bixbyite Y<sub>2</sub>O<sub>3</sub>, Y-site Hf neighboring an Y vacancy, charge -1, spin 1/2, on the Y site with 6 O at a mean 2.28 Å and the Y site with 6 O at a mean 2.28 Å, about C1 symmetry, nucleus: O with 3 Y at 2.14 to 2.21 Å, 3.18 Å from the atom with the most spin
functional: hybrid DFT (HSE06)
remark: this charge is never the stable one
p-orbital spin population in the atom's PAW sphere: 0.021 electrons

reactant complex of the gas-phase ligand exchange SiH2I2 + Al(N(CH3)2)3 → SiHI2N(CH3)2 + AlH(N(CH3)2)2, singlet
functional: ωB97X-D3(BJ)
Si–H separation for the bond that undergoes scission in the reaction: 1.47 angstrom
Mayer bond index of the Si-H bond that the reaction cleaves: 0.93
Al–N separation for the bond that undergoes scission in the reaction: 1.94 angstrom
Mayer bond index of the Al-N bond that the reaction cleaves: 0.67
Si-N bond distance (bond that forms during the reaction): 1.96 angstrom
Mayer bond order (MBO) of the Si–N bond created during the reaction: 0.66

the reaction SiH2I2* → SiHI2* + H* on Co/Si-terminated CoSi(100) precovered with 0.6 iPr-dad per nm², 1.56 nm² cell, iPr-dad: 1,4-diisopropyl-1,4-diazabutadiene
functional: rev-vdW-DF2
remark: not checked against measurements; an adsorbed state may be short-lived; it may split as it lands
reaction energy with each species adsorbed separately: -0.37 eV

amorphous multicomponent oxide with In, Ga and Zn cations in a mole ratio of 10:1:1, In atom (with a share of the trapped electrons; neighbours O at 2.07, 2.13 and 2.13 Å; H at 2.34 Å; nearest metal In at 2.97 Å; 1.66 Å from the defect) at an O vacancy with one H 3.6 Å away (charge -1; as H on metal; the missing O was bonded to 3 In and 1 Zn; the metals nearest to the vacant site are In at 1.7 Å, In at 2.0 Å, In at 2.3 Å, In at 3.5 Å and In at 3.9 Å)
functional: DFT (r2SCAN)
remark: a learned potential made the glass; it may ionize in a larger cell; metals trap two of the electrons, and in HSE06 such forms are almost never as stable as charge +1
increase in s-electron count within the atomic sphere relative to the same atom without the defect: 0.06

freestanding (110)-oriented rutile TiO<sub>2</sub> (P42/mnm) film 6 cation layers thick, 2×1 cell, bare, doped with 2 Lu for Ti and 1 O vacancy per 38 Å² cell, dopants in the middle layers
functional: r2SCAN+rVV10
remark: not checked against measurements; the k-mesh can miss a band edge; 4f levels left out
ionization potential (IP) at the face with the higher vacuum level: 7.80 eV
ionisation energy I measured to the lower of the slab's two vacuum levels: 6.89 eV
electron affinity referenced to the higher of the slab's two vacuum levels: 6.18 eV
electron affinity χ at the face with the lower vacuum level: 5.27 eV
computed VBM–CBM gap (counting any surface states): 1.62 eV

clean (111) surface of iridium, surface Ir atom (bonded to H and 9 Ir; level with the adsorbate-free surface's top heavy atom) beside intact adsorbed SiH2(NEt2)2, coverage 0.63 per nm²
functional: r2SCAN on r2SCAN+rVV10 geometries
remark: at best metastable, as a reacted form is lower
ground-state Bader charge of Ir: -0.06 e
Bader charge on Ir in the core-hole state, including the charge of the hole: -0.21 e

perovskite-type NaTaO<sub>3</sub>, (110) film at 0% biaxial strain, space group P-1
functional: DFT (LDA)
remark: not checked against measurements
computed VBM–CBM gap: 2.78 eV

diamond-cubic Ge, single vacancy neighboring a H interstitial defect, at the measured lattice, charge 0, spin 1/2, about Cs symmetry, nucleus: Ge with 3 Ge at 2.46 to 2.55 Å and 1 H at 2.72 Å, 3.57 Å from the atom with the most spin, mean of 2 alike
functional: PBEsol on HSE06 geometries
remark: probably depends on the cell's size; sensitive to the k-mesh; the isotropic part lacks core polarization
isotropic ⁷³Ge hyperfine constant: -24.4 MHz
⁷³Ge anisotropic hf coupling A<sub>aniso</sub> (A∥ = A<sub>iso</sub> + 2A_aniso): -1.66 MHz

gaseous Ti(NEtMe)4, name: tetrakis(ethylmethylamido)titanium
functional: binary-encounter-Bethe (BEB) theory on G0W0 levels//ωB97X-D3(BJ)
remark: not checked against measurements
total EI cross section (50 eV): 49.6 Å²
total EI cross section (70 eV): 52.2 Å²
total EI cross section (100 eV): 50.6 Å²
total EI cross section (200 eV): 39.9 Å²
total EI cross section (500 eV): 23.3 Å²
total EI cross section (1000 eV): 14.1 Å²

amorphous Ga<sub>2</sub>O<sub>3</sub> (a-Ga<sub>2</sub>O<sub>3</sub>), Ga atom (neighbours O at 1.87, 1.92, 1.94 and 2.09 Å; H at 1.78 Å; nearest metal Ga at 2.91 Å; 1.78 Å from the defect) at an O vacancy holding one H (charge +1; as H on metal; the missing O was bonded to 3 Ga; nearest metals Ga at 1.8 Å, Ga at 2.2 Å, Ga at 2.3 Å, Ga at 3.1 Å and Ga at 3.6 Å)
functional: DFT (r2SCAN)
remark: such values missed their lab check; a learned potential made the glass
NQCC C_Q for Ga-71: -15.3 MHz
quadrupolar asymmetry: 0.40

Al(dmap)Cl adsorbed on Al/Cu-terminated η2-CuAl(001) (axes b < c < a), dmap: 1-dimethylamino-2-propoxide
functional: RPBE//rev-vdW-DF2
remark: the same calculation in rev-vdW-DF2 missed its lab check
formation energy referenced to solid Al and gaseous CH<sub>4</sub>, H<sub>2</sub>O, NH<sub>3</sub>, HCl and H<sub>2</sub>: 2.83 eV

BN (F-43m), N-site S neighboring a N vacancy, charge +1, spin 1/2, about Cs symmetry, nucleus: N with 4 B at 1.55 to 1.58 Å, 3.14 Å from the atom with the most spin, mean of 2 alike
functional: PBEsol on HSE06 geometries
remark: a lower, rearranged state exists; the sign means little, as η is near 1
e²Qq/h (¹⁴N): 0.63 MHz

HBr-adsorbed Cu<sub>2</sub>O(111) (surface density 7.3 HBr nm⁻², no preadsorbed species), 1.24 nm² cell
functional: HSE06//r2SCAN+rVV10
remark: a rebuilt layer, which a real surface needn't reach
vacuum potential energy step change from the unmodified surface, relative to the deep-slab potential: 0.36 eV

CH<sub>3</sub>OH* dissociation to CH<sub>3</sub>O* and H* on Rh(211) with 1.7 preadsorbed methylcyclopentadienyl groups per nm², 1.78 nm² cell
functional: rev-vdW-DF2
remark: this method missed its lab check on clean surfaces' barriers; the layer has a lower arrangement that the search missed; any barrier to entering the layer is left out
transition-state energy referenced to the vapour-phase reactant: -0.24 eV

α-cristobalite SiO2(101) with 4.9 single silanols per nm², adsorbed product of the step O-SiH2(NHtBu)* + O3 → O-SiH(NHtBu)(OOOH)* (earlier: SiH2(NHtBu)2 binds at O-H and loses NHtBu as tBuNH2), coverage 0.61 per nm²
functional: r2SCAN on r2SCAN+rVV10 geometries
remark: the product may have lower forms
vacuum-level shift upon adsorption (vs. the adsorbate-free surface): -0.18 eV

SiHI2 adsorbed on Si-terminated CoSi2(111) precovered with 2.7 Me-amd per nm², 1.49 nm² cell, Me-amd: N,N'-dimethylacetamidinate
functional: r2SCAN+rVV10//rev-vdW-DF2
remark: the same calculation in rev-vdW-DF2 missed its lab check on clean surfaces; the layer rearranges into a higher form than its reference, and a lower one may exist; an adsorbed state may be short-lived; the layer has a lower arrangement that the search missed; the clean surface's cell may differ in width
change in adsorbate binding energy from the clean surface (positive = weakened, negative = strengthened): 0.43 eV

amorphous In<sub>2</sub>O<sub>3</sub> (a-In<sub>2</sub>O<sub>3</sub>), O atom (bonded to 4 In at 2.05 to 2.57 Å), defect-free, quenched sample 6
functional: HSE06 on r2SCAN geometries
remark: such values missed their lab check; a learned potential made the glass
¹⁷O QCC (C_Q): 3.29 MHz

H-elimination step cyclo[C(CH<sub>3</sub>)CH<sub>2</sub>CH<sub>2</sub>CH<sub>2</sub>CH]* → cyclo[C(CH<sub>3</sub>)CH<sub>2</sub>CH<sub>2</sub>CHCH]* + H* on a HfN(100) slab with Hf/N termination
functional: r2SCAN+rVV10//rev-vdW-DF2
remark: not checked against measurements
reaction energy with each species adsorbed separately: -0.22 eV

β-Si<sub>3</sub>N<sub>4</sub>, Si-site Ti neighboring a N vacancy, on the N site with 3 Si neighbours at a mean 1.74 Å, net spin 1 μB at charge -2 and 2 μB at charge -3
functional: DD-r2SCAN + one-dimensional multiphonon theory with HSE06 coupling
remark: the spin is unsure; the repulsion is overstated; such values missed their lab check badly, and real capture can be far faster
direct nonradiative multiphonon electron capture cross section at T = 300 K, initial charge state -2: 1.7e-20 cm²

amorphous In-Ga-O with In:Ga = 1:5, Ga atom (bonded to 4 O; to 5 O without the defect; 2.44 Å from the defect) at an O vacancy (charge +2; the missing O was bonded to 1 In and 2 Ga; nearest metals Ga at 2.2 Å, Ga at 2.4 Å, Ga at 2.8 Å, Ga at 2.8 Å and In at 2.9 Å)
functional: LAK on r2SCAN geometries
remark: such values missed their lab check; a learned potential made the glass
NQCC C_Q for Ga-71: -15.8 MHz

Mn in place of Al at the 180° domain wall on (11-20) in wurtzite AlN, the armchair inversion boundary, charge -1, one defect per 107 Å² of wall
functional: r2SCAN on r2SCAN+rVV10 geometries
remark: not checked against measurements; uncorrected for its images' field, which can attract the wall
domain-wall binding energy of the defect (positive = bound): 0.020 eV
absolute energy difference between the two domains: 0.000 eV

bare GaN(10-10), ordered monolayer of the carboxylic acid C12H24O3 (R-COOH → RCOO* + H*, R = 11-hydroxyundecyl, H* on a surface anion), 2.43 molecules per nm², 2 per cell
functional: BEEF-vdW on rev-vdW-DF2 geometries
remark: not checked against measurements
reaction energy per molecule relative to the uncoated surface and gas-phase molecules (negative = favorable): -3.84 eV

ZnInGaO<sub>4</sub> (R3m), Ga-site Mg, ordered model, charge -1, no free-carrier scattering, 1e20 defects/cm³
functional: r2SCAN + T-matrix and Boltzmann transport
remark: this method missed its lab check on dopants that give free carriers; the defect's scattering is probably a little low; the real, disordered material conducts heat much less well
lattice thermal conductivity along the c axis at 300 K: 16.8 W/m-K

interstitial H in amorphous In-Sn-Zn oxide (In:Sn:Zn = 4:1:1), 150-atom sample no. 4, Fermi level at the conduction band minimum, against ½H2
functional: HSE06 (relaxed in HSE06)
remark: a learned potential made the glass; the activation energy is too high, to judge by measurements on In-Ga-Zn oxides
ΔE<sub>f</sub>(min) + ΔE<sub>m</sub>(long-range) for charge state +1: -0.14 eV